Computed values

Formula	Space group	System	Method	Remark	Result
gas-phase reaction Ru(tBu-amd)2(CO)2 + H2 → RuH(tBu-amd)(CO)2 + HtBu-amd	-	tBu-amd: N,N'-di-tert-butylacetamidinato	transition-state theory on r2SCAN-D4//PBE0-D3(BJ)	not checked against measurements; oxidative addition wasn't searched	log10 of the pseudo-first-order rate coefficient (s⁻¹) at 200 °C under 100 Pa of the co-reactant -10.9; log10 of the pseudo-first-order rate coefficient (s⁻¹) at 300 °C under 100 Pa of the co-reactant -8.3; log10 of the pseudo-first-order rate coefficient (s⁻¹) at 400 °C under 100 Pa of the co-reactant -6.5
wurtzite GaN	P6₃mc	Mgᵢ defect, charge +2, no free-carrier scattering, averaged over directions	PBEsol (partly with r2SCAN force constants) + T-matrix and Boltzmann transport	the same calculation in r2SCAN missed its lab check on dopants that give free carriers; the defect's scattering is probably a little low	defect concentration giving Δκ_L/κ_L,0 = −10% at 300 K 5.7e+18 per cm³; defect concentration giving Δκ_L/κ_L,0 = −50% at 300 K 1.1e+20 per cm³
CH₃NH₂* on Al/Co-terminated CoAl(110)	-	-	rev-vdW-DF2	this method missed its lab check on binding energies	harmonic ΔG_ads at 200 °C, 10 Pa 0.17 eV; harmonic ΔG_ads at 300 °C, 10 Pa 0.42 eV; harmonic ΔG_ads at 400 °C, 10 Pa 0.67 eV
amorphous Al₂O₃ film surface with an areal OH density of 7.2/nm²	-	reaction CF3COOH → C2O2F3* + H*, 1.11 nm² cell, gas at 10 Pa	transition-state theory on r2SCAN+rVV10	this method missed its lab check on sticking probabilities; no saddle was found; one patch of a glass that a learned potential made; the slab has a lower form	log10 of the one-way (forward) rate per site in s⁻¹ at 250 °C, with no reverse reaction 4.3
In₂O₃ in the amorphous state	-	O atom (of a hydroxyl; neighbours In at 2.23 Å (which has 6 O), In at 2.32 Å (6 O), In at 2.33 Å (6 O); H at 0.970 Å; 0.97 Å from the defect) at interstitial H (charge +1; as a hydroxyl; nearest metals In at 2.5 Å, In at 2.6 Å, In at 2.7 Å, In at 2.8 Å and In at 3.0 Å), 1 eV broadening, energy scale calibrated to ZnO's measured peak	LAK with a full core hole on r2SCAN geometries	such values missed their lab check; a learned potential made the glass	rising-edge energy at 0.25 Mb in the O K-edge absorption spectrum 533.37 eV; O K-edge absorption centroid position in the 528–548 eV window 538.92 eV; O K-edge XANES peak energy (peak 1 of 3) 535.4 eV; energy position of oxygen K-edge XANES peak 2 of 3 540.5 eV; energy of the 3rd of 3 absorption maxima at the oxygen K edge 545.1 eV
(101) surface of α-cristobalite SiO₂ with a single-silanol density of 4.9 nm⁻²	-	etch step (*O)Si(CH3)3 + HF(g) → *OH + SiF(CH3)3(g) (HF breaking the last Si-O back bond), 1.63 nm² cell	r2SCAN+rVV10	-	Si-F distance at the transition state (a bond that the reaction forms) 2.00 Å; O-H distance at the transition state (a bond that the reaction forms) 1.01 Å; scissile F–H bond length in the transition structure 1.56 Å; scissile Si–O bond length in the transition structure 1.93 Å; TS imag. freq. (lower limit) 203 cm^-1
SrNi₁₂B₆	R-3m	r2SCAN structure	PBEsol + Boltzmann transport with a constant relaxation time	the same calculation in r2SCAN missed its lab check on Hall coefficients for a constant mean free path	weak-field ordinary Hall coefficient at 295 K with the magnetic field along the a axis -1.31 ×10⁻¹⁰ m³/C; low-field ordinary Hall coeff. (295 K, B ∥ c, n-type negative) -0.588 ×10⁻¹⁰ m³/C; orientation-averaged normal Hall coefficient at 295 K (low field, negative for n-type conduction) -1.07 ×10⁻¹⁰ m³/C
OsAl	Pm-3m	V_{Al} defect	r2SCAN + transition-state theory with r2SCAN vibrations	this method missed its lab check on diffusion in compounds; its lowest form is Os vacancy plus Os on Al's site; uses lower magnetic states in which it wasn't relaxed	log₁₀ of the defect's own diffusivity (cm²/s, not multiplied by defect concentration) at 300 °C -29.4
bare Mo(110)	-	reaction [C5H7O2]* + Mo(NMe2)4 → NMe2* + [C5H7O2]Mo(NMe2)3* (Mo(NMe2)4 = tetrakis(dimethylamido)molybdenum) at a full inhibitor layer of acetylacetone (enol) (bound by Hacac → C5H7O2* + ½ H2; 3.3 per nm²), less one molecule per cell,, 1.54 nm² cell, gas at 10 Pa	transition-state theory on rev-vdW-DF2//r2SCAN+rVV10	not checked against measurements; an unconfirmed saddle; the product can fall back, so it assumes a further step that takes 1 s; the reference layer relaxed to a lower form; with estimated vibrations	log₁₀ of the net reaction rate per surface site (s⁻¹) at 150 °C, side reactions ignored -42.4; log₁₀ of the net reaction rate per surface site (s⁻¹) at 250 °C, side reactions ignored -37.6; log₁₀ of the net reaction rate per surface site (s⁻¹) at 350 °C, side reactions ignored -34.4
pristine (001) facet of m-HfO₂	-	O atom (bonded to C, and to Hf of the surface; accepting an H bond from O) of intact adsorbed acetylacetone (enol), coverage 0.95 per nm²	PBEsol ΔSCF on r2SCAN+rVV10 geometries	its lab check passed, but had no case like this; the surface is metastable, as it has a lower form; at best metastable, as a reacted form is lower; a bond of the surface opens	O 1s XPS binding energy referred to the vacuum level of the surface before adsorption and calibrated to a single measured peak 537.50 eV; O 1s binding energy shift relative to the substrate peak 1.32 eV
C/Ir(100) (fcc) with one C adatom per cell	-	118 Å² surface cell	r2SCAN + Boltzmann transport	this method missed its lab check	1 − p, with p the Fuchs specularity parameter (0 for specular reflection) 0.422; slope of film resistivity versus inverse thickness per surface, thick-film limit 3.13 μΩ cm nm; diffuse scattering cross section per defect 18.3 Å²; added resistivity × thickness versus the clean surface, scaled to one defect per nm² 1.36 μΩ cm nm
β-Si₃N₄(0001) with surface densities of 6.0 nm⁻² for NH₂ and 6.0 nm⁻² for NH	-	band of the N-H stretch of hydrogen-bonded NH bonded to two Si (the higher in wavenumber of 2 such; one mode per cell) at the reacting site after the step N-H* + SiH2I2 → N-SiH2I* + HI, 1.5 nm² cell	GGA-PBEsol	not checked against measurements; the product may have lower forms	I_IR per cell (E ⊥ surface) 39 km/mol
the reaction CH2CNC* + O* → CHCNC* + OH* on Ru(10-15)	-	-	rev-vdW-DF2	this method missed its lab check	E_TS − E_IS, with the reactants adsorbed separately as the initial state 2.02 eV
SrF2(111)	-	ligand transfer F* + Al(CH3)3 → CH3* + AlF(CH3)2, which hands CH3 to a top Sr atom (originally bonded to 7 F), 1.29 nm² cell	ωB97M-V//r2SCAN+rVV10	not checked against measurements	pre-reaction adsorption energy, negative for a bound state -1.73 eV
adlayer of MoCp on Si-terminated hexagonal MoSi2(10-11)	-	1.78 nm² cell	optB88-vdW//rev-vdW-DF2	not checked against measurements; the surface itself rearranges; at best metastable in rev-vdW-DF2; may be far too high, as forms that rebuild the surface were set aside	mean formation energy per adsorbate at 5.6 per nm², against Mo(s), CH₄(g) and H₂(g) 5.87 eV
low-density amorphous structure of InGaZnO₄ at 5.24 grams per cubic centimetre	-	In atom (bonded to 5 O; 3.52 Å from the defect) at interstitial H (charge -1; as H on metal; nearest metals Zn at 1.6 Å, Zn at 2.6 Å, Ga at 2.7 Å, Zn at 3.1 Å and In at 3.1 Å)	r²SCAN	not checked against measurements; a learned potential made the glass; usually not the lowest form at this charge; without the cell's charged background, about 0.2 eV higher per unit of positive charge; with the core hole its sign may differ	initial-state chemical shift of the In 1s binding energy from its mean in the defect-free film -0.18 eV; initial-state In 1s core-level shift (CLS) from the same atom's binding energy in the pristine structure -0.14 eV
gas-phase dissociative electron attachment e⁻ + Zn(CH2SiMe3)Cl → Zn(CH2SiMe3) + Cl⁻	-	-	PBE0-D3(BJ)//ωB97X-D3(BJ)	not checked against measurements	thermodynamic energy threshold E_thr at 0 K 1.09 eV
missing O atom near the interface of amorphous Al₂O₃ with amorphous InGa₃Zn₂O₈	-	5.1 Å into the amorphous Al2O3 from interface 2, total charge 0, reaction: the O vacancy + H2 → 2 H on its cations	RPBE	one path at one site in one model; not checked against measurements	E_TS − E(site⁰) − E(H₂, gas) 1.87 eV; ΔE_FS vs. neutral site + H₂(g) 0.49 eV
gas-phase reaction Rh(thd)(CO)2 + NH3 → Rh(NH2)(CO)2 + Hthd	-	thd: 2,2,6,6-tetramethyl-3,5-heptanedionato	CCSD(T)//PBE0-D3(BJ)	not checked against measurements	reaction enthalpy ΔH_r at T = 298 K 160.5 kJ/mol
the gas-phase ion-pair formation e⁻ + AlH2Me → AlHMe⁺ + H⁻ + e⁻	-	-	r2SCAN-D4//ωB97X-D3(BJ)	not checked against measurements	thermodynamic energy threshold E_thr at 0 K 9.49 eV
otherwise clean 1 ML Ge/Si(001)-(2×1)	-	reaction AsH2* → AsH* + H* (decomposition of an adsorbed fragment; the group's H moves to a surface Ge atom that is three or more bonds from its site, and its As atom bonds to a surface Ge atom that is two bonds from its site) at the two atoms of one dimer (Ge-AsH2 and Ge-H), 2.36 nm² cell	r2SCAN+rVV10	this method missed its lab check on barriers; a lower path may exist; other bonds change too; the saddle covers only part of the step	energy barrier 2.00 eV
Ca₃Au	Pnma	r2SCAN structure, axes c < a < b	r2SCAN + spin-orbit coupling + Boltzmann transport with a constant mean free path	the same calculation in r2SCAN missed its lab check; a component's sign depends on the scattering that is assumed	weak-field ordinary Hall coefficient at 295 K with the magnetic field along the a axis 2.73 ×10⁻¹⁰ m³/C; ordinary Hall effect (OHE) coefficient in a weak b-axis magnetic field at 295 K (negative for electrons) 4.49 ×10⁻¹⁰ m³/C; low-field ordinary Hall coeff. (295 K, B ∥ c, n-type negative) 1.40 ×10⁻¹⁰ m³/C; orientation-averaged normal Hall coefficient at 295 K (low field, negative for n-type conduction) 2.87 ×10⁻¹⁰ m³/C
zinc-blende InAs	-	Y_{In} defect	r2SCAN+rVV10	-	distance between Y and its nearest neighbor As in the 0 charge state 2.74 Å; Y displacement from the ideal lattice site, charge state 0 0.16 Å
β-Ga₂O₃	C2/m	N_{O} defect, threefold (two tetrahedral Ga neighbors) O site, neutral, 1 unpaired electron, 1e20 defects/cm³, averaged over directions	r2SCAN + T-matrix and Boltzmann transport	this method missed its lab check; leaves out scattering by the defect's spin or reorientation	κ_L (300 K, boundary MFP 20 nm) 6.00 W m⁻¹ K⁻¹; κ_L (300 K, boundary MFP 100 nm) 9.94 W m⁻¹ K⁻¹; κ_L (300 K, boundary MFP 1000 nm) 15.2 W m⁻¹ K⁻¹
diamond cubic Si	Fd-3m	C_{Si}–Coᵢ pair, charge 0, spin 1/2, about C2v symmetry, nucleus: Co with 9 Si at 2.34 to 2.66 Å, part of the defect and with the most spin	PBEsol on HSE06 geometries	-	spin density integrated over the atom's Voronoi cell 0.705 electrons
bare bixbyite Y2O3(111)	-	O atom (in ClMoO2; bonded to Mo, and to Y of the surface) of reacted MoO2Cl2 (split into ClMoO2 (on O and Y) and Cl (on Y)), coverage 0.52 per nm²	r2SCAN ΔSCF on r2SCAN+rVV10 geometries	its lab check passed, but had no case like this; other products may be lower; less sure, as electrons probably drifted into a level that the hole pulls down	O 1s XPS binding energy referred to the vacuum level of the surface before adsorption and calibrated to a single measured peak 534.87 eV; O 1s binding energy shift relative to the substrate peak 1.06 eV; O 1s XPS shift due to final-state effects, measured from the substrate's own peak -0.22 eV
gas-phase reaction Cr(CO)5(N2) → Cr(CO)5 + N2	-	-	a collision-limit estimate on ωB97M(2)//PBE0-D3(BJ)	not checked against measurements	log10 of the upper limit to the high-pressure-limit rate constant (s⁻¹) at 200 °C 6.7; log10 of the upper limit to the high-pressure-limit rate constant (s⁻¹) at 300 °C 8.6; log10 of the upper limit to the high-pressure-limit rate constant (s⁻¹) at 400 °C 9.9
interstitial N at the coincidence interface of Si-terminated CoSi2(111) with N-terminated wurtzite AlN(000-1)	-	one solute atom per 1.10 nm², matched at 9:13 surface cells, rotated by 13.9°, AlN strained by 0.7% and 0.7%	r²SCAN	this method missed its lab check; an idealized interface, with no sites tried inside the AlN; the conductor would break within itself first; includes a transfer of charge that parted faces wouldn't have	Rice-Wang change in work of separation per solute atom, solute on the AlN fracture surface (negative if embrittling) 0.60 eV; change in work of separation per unit area, solute on the AlN fracture surface 0.09 J m⁻²
Ca5Pd2	C2/c	r2SCAN structure, axes b < c < a	r2SCAN + spin-orbit coupling + Boltzmann transport with a constant relaxation time	the same calculation in r2SCAN missed its lab check on Hall coefficients for a constant mean free path	orientation-averaged normal Hall coefficient at 295 K (low field, negative for n-type conduction) -3.81 ×10⁻¹⁰ m³/C
Mo₃Si	Pm-3n	random distribution of Mo on the Si sublattice, 6.2 per 100 lattice sites, or 25% of the Si sites	GGA-PBEsol	-	Fermi-level DOS per atom 0.60 states/(eV atom)
unsupported 8-cation-layer (011) slab cleaved from ferroelectric o-Hf₀.₅Zr₀.₅O₂ (Pca21)	-	polar axis c, Hf and Zr in alternate planes, with 2 × (OH⁻ added on the positive face and H⁺ added on the negative face) per 37 Å² cell	r2SCAN on r2SCAN+rVV10 geometries	not checked against measurements; sensitive to the arrangement of H	vacuum level step across the film (positive-polarization side minus negative-polarization side) 0.85 eV
amorphous mixed oxide of indium, gallium and zinc in the atomic proportions 1:3:2	-	O atom (neighbours Ga at 1.88 Å (which has 5 O), Ga at 2.10 Å (5 O), In at 2.27 Å (6 O), In at 2.36 Å (4 O); 1.99 Å from the defect) at an O vacancy holding one H (charge -1; as H on metal; the missing O was bonded to 1 In, 1 Ga and 2 Zn; nearest metals Ga at 1.5 Å, Zn at 1.9 Å, Zn at 2.6 Å, In at 2.7 Å and Ga at 3.6 Å)	HSE06 on r2SCAN geometries	such values missed their lab check; a learned potential made the glass; it may ionize in a larger cell; metals trap two of the electrons, and in HSE06 such forms are almost never as stable as charge +1	¹⁷O quadrupolar coupling constant C_Q -3.44 MHz; EFG asymmetry parameter η 0.55